First-principles data

Compound; Case; Functional; Remark; Shortest F_ads–In_surf bond distance [angstrom]; Shortest W_ads–F_surf bond distance [angstrom]; Largest adsorption-induced change in W-F bond length [angstrom]
WF6 on the (111) face of fluorinated bixbyite In2O3 with 10.1 F/nm²; adsorbed as the whole molecule, 0.56 per square nanometre; r2SCAN+rVV10; "one of several forms of this termination; a bond of the surface opens"; 2.26; 2.02; 0.139